When tetragonal YPt2Si2 (space group I4/mmm) (cell and coordinates from the r²SCAN meta-GGA) is calculated with HSE, the average Fermi velocity is 7.00 ×10⁵ m/s. When NP-LaPtSn (r2SCAN cell and atomic positions, with c > a > b) is calculated with HSE, the average Fermi velocity is 4.50 ×10⁵ m/s. When orthorhombic LaNi (space group Cmcm) (DFT-r2SCAN optimised structure, a0 < c0 < b0) is calculated with LAK, the average Fermi velocity is 4.87 ×10⁵ m/s. We ran LAK on orthorhombic CaCuIn2 (space group Cmcm) (DFT-r2SCAN optimised structure, a0 < c0 < b0) and found that its average Fermi velocity is 8.30 ×10⁵ m/s. When kotulskite (PdTe) (space group P63/mmc) (cell and coordinates from the r²SCAN meta-GGA) is calculated with LAK, the average Fermi velocity is 7.26 ×10⁵ m/s. We ran LAK on MnP-type NiSi (space group Pnma) (r2SCAN structure, axes b < a < c) and found that its average Fermi velocity is 7.47 ×10⁵ m/s. We ran LAK on orthorhombic Y5Ge4 (space group Cmce) (r2SCAN-relaxed structure, b < c < a) and found that its average Fermi velocity is 3.69 ×10⁵ m/s. When hexagonal Mg3Cd (space group P63/mmc) (cell and coordinates from the r²SCAN meta-GGA) is calculated with HSE, the average Fermi velocity is 11.2 ×10⁵ m/s. When hexagonal YCuSi (space group P63/mmc) (cell and coordinates from the r²SCAN meta-GGA) is calculated with LAK, the average Fermi velocity is 4.55 ×10⁵ m/s. When Mg2TiIr5B2 (space group P4/mbm) (r2SCAN structure) is calculated with r2SCAN with spin–orbit coupling, the average Fermi velocity is 5.28 ×10⁵ m/s. When cubic Au2Pb (space group Fd-3m) (cell and coordinates from the r²SCAN meta-GGA) is calculated with HSE, the average Fermi velocity is 7.66 ×10⁵ m/s. We ran r²SCAN on monoclinic Hf2NiP (space group P21/m) (r2SCAN cell and atomic positions, with c > a > b) and found that its average Fermi velocity is 3.94 ×10⁵ m/s. When WAlB MAB phase (after r2SCAN structural relaxation, unit cell with c < a < b) is calculated with r2SCAN with spin–orbit coupling, the average Fermi velocity is 5.25 ×10⁵ m/s. When tetragonal Ba3Ir4Ge16 (space group I4/mmm) (cell and coordinates from the r²SCAN meta-GGA) is calculated with LAK, the average Fermi velocity is 3.88 ×10⁵ m/s. When orthorhombic Au2Ga (space group Cmc21) (DFT-r2SCAN optimised structure, a0 < c0 < b0) is calculated with GGA-PBEsol, the average Fermi velocity is 8.53 ×10⁵ m/s. When cubic NaPd3O4 (space group Pm-3n) (cell and coordinates from the r²SCAN meta-GGA) is calculated with LAK, the average Fermi velocity is 3.75 ×10⁵ m/s. We ran LAK on hexagonal ScRuSi (cell and coordinates from the r²SCAN meta-GGA) and found that its average Fermi velocity is 4.89 ×10⁵ m/s. When C14 Laves phase LuRe2 (cell and coordinates from the r²SCAN meta-GGA) is calculated with GGA-PBEsol, the average Fermi velocity is 4.28 ×10⁵ m/s. When ScNiSn (space group P-62m) (r2SCAN structure) is calculated with r2SCAN with spin–orbit coupling, the average Fermi velocity is 4.91 ×10⁵ m/s. We ran r2SCAN with spin–orbit coupling on LiZrSe2 (space group P-3m1) (r2SCAN structure) (remark: the lattice has imaginary phonons at 295 K in one or more functionals) and found that its average Fermi velocity is 5.78 ×10⁵ m/s. When tetragonal CaGaN (space group P4/nmm) (cell and coordinates from the r²SCAN meta-GGA) is calculated with GGA-PBEsol, the average Fermi velocity is 8.68 ×10⁵ m/s. We ran GGA-PBEsol on hexagonal Zr5Ge3 (space group P63/mcm) (cell and coordinates from the r²SCAN meta-GGA) and found that its average Fermi velocity is 3.75 ×10⁵ m/s. When tetragonal HfCuGe2 (space group P4/nmm) (cell and coordinates from the r²SCAN meta-GGA) is calculated with HSE, the average Fermi velocity is 7.91 ×10⁵ m/s. We ran HSE on tetragonal BaRh2B2 (space group I4/mmm) (cell and coordinates from the r²SCAN meta-GGA) and found that its average Fermi velocity is 6.45 ×10⁵ m/s. We ran LAK on tetragonal Hf2In5 (space group P4/mbm) (cell and coordinates from the r²SCAN meta-GGA) and found that its average Fermi velocity is 5.32 ×10⁵ m/s. We ran LAK on orthorhombic LaAuAl (space group Pnma) (r2SCAN-relaxed structure, b < c < a) and found that its average Fermi velocity is 3.59 ×10⁵ m/s. When CsCl-type LuHg (space group Pm-3m) (cell and coordinates from the r²SCAN meta-GGA) is calculated with r2SCAN with spin–orbit coupling, the average Fermi velocity is 7.21 ×10⁵ m/s. When orthorhombic YNiGa2 (space group Cmcm) (DFT-r2SCAN optimised structure, a0 < c0 < b0) is calculated with r²SCAN, the average Fermi velocity is 5.79 ×10⁵ m/s. When hexagonal La5Pb3As (space group P63/mcm) (cell and coordinates from the r²SCAN meta-GGA) is calculated with HSE (remark: its Fermi surface is small, so slight doping could change this greatly; this method found a gap on its coarse mesh, which may be false), the average Fermi velocity is 2.39 ×10⁵ m/s. We ran GGA-PBEsol on orthorhombic CrB4 (space group Immm) (r2SCAN-relaxed structure, a < b < c) (remark: the lattice has imaginary phonons at 295 K in one or more functionals) and found that its average Fermi velocity is 4.70 ×10⁵ m/s. We ran r²SCAN on hexagonal Ba3CrN3 (space group P63/m) (cell and coordinates from the r²SCAN meta-GGA) (remark: the structure isn't fully relaxed) and found that its average Fermi velocity is 3.33 ×10⁵ m/s. We ran r²SCAN on cubic CuAu3 (space group Pm-3m) (cell and coordinates from the r²SCAN meta-GGA) and found that its average Fermi velocity is 11.6 ×10⁵ m/s.